First-principles data

Calculations on rhombohedral Sn2Se3S (R-3m, no. 166) with DFT-PBE yield a Voigt–Reuss–Hill shear modulus of 20.37 GPa, a VRH Young's modulus of 50.50 GPa, a largest normal-mode wavenumber at the simulation cell's Brillouin-zone center of 280.4 cm^-1, a mixing energy relative to SnS2 and SnSe2 in the Fd-3m structure of 2.457 meV per atom, a Voigt-Reuss-Hill Poisson ratio ν_VRH of 0.240 and a polycrystalline P-wave velocity of 3.401 km s⁻¹.
Calculations on monoclinic NiCoFe2B4 (Pm, no. 6) with SevenNet-l3i5 (machine-learned potential) yield a Voigt–Reuss–Hill shear modulus of 85.91 GPa, a VRH Young's modulus of 229.3 GPa and a Voigt-Reuss-Hill Poisson ratio ν_VRH of 0.335.
Calculations on ScGaO3 (R3c) with DFT-r2SCAN yield a Voigt–Reuss–Hill shear modulus of 83.60 GPa, a VRH Young's modulus of 219.3 GPa, a C11 of 346.7 GPa, a C12 of 176.1 GPa, a C13 of 117.0 GPa and a C33 of 266.7 GPa.
With SevenNet-0 (machine-learned potential), we obtain for GaScAl2O6 (R3) a Voigt–Reuss–Hill shear modulus of 94.60 GPa, a VRH Young's modulus of 246.0 GPa, a C11 of 356.9 GPa, a C12 of 160.8 GPa, a C13 of 121.8 GPa and a C33 of 330.1 GPa.
Calculations on triclinic HfSi2GeO8 (P-1, no. 2) with SevenNet-0 (machine-learned potential) yield a Voigt–Reuss–Hill shear modulus of 130.9 GPa, a VRH Young's modulus of 330.6 GPa, a largest normal-mode wavenumber at the simulation cell's Brillouin-zone center of 836.8 cm^-1, a mixing energy relative to Si3GeO8 and Hf3GeO8 in the C2/m structure of 82.18 meV per atom, a Voigt-Reuss-Hill Poisson ratio ν_VRH of 0.263 and a polycrystalline P-wave velocity of 8.018 km s⁻¹.
With DFT-PBE, we obtain for monoclinic Ga3AlAs2Bi2 (Cm, no. 8) (remark: doubtful) a Voigt–Reuss–Hill shear modulus of 27.71 GPa, a VRH Young's modulus of 69.59 GPa, a Voigt-Reuss-Hill Poisson ratio ν_VRH of 0.256, a polycrystalline P-wave velocity of 3.780 km s⁻¹, a vt (polycrystal) of 2.167 km s⁻¹ and a Debye temperature (elastic) of 235.2 K.
With PET-OMat-S (machine-learned potential), we obtain for orthorhombic NiCo5P3 (Amm2, no. 38) a Voigt–Reuss–Hill shear modulus of 73.86 GPa, a VRH Young's modulus of 198.2 GPa, a largest normal-mode wavenumber at the simulation cell's Brillouin-zone center of 440.4 cm^-1, a mixing energy relative to Ni2P and Co2P in the P-62m structure of 0.922 meV per atom, a Voigt-Reuss-Hill Poisson ratio ν_VRH of 0.341 and a polycrystalline P-wave velocity of 6.326 km s⁻¹.
Calculations on cubic Rh3Cu (Pm-3m, no. 221) with DFT-PBEsol yield a Voigt–Reuss–Hill shear modulus of 108.3 GPa, a VRH Young's modulus of 284.7 GPa, a largest normal-mode wavenumber at the simulation cell's Brillouin-zone center of 234.7 cm^-1, an unscreened plasma energy averaged over polarisation directions of 6.258 eV, a product of resistivity and electron mean free path, averaged over directions of 4.798 10⁻¹⁶ Ω m² and an enthalpy of mixing ΔH_mix with respect to pure Fm-3m rhodium and Fm-3m copper of 118.5 meV per atom.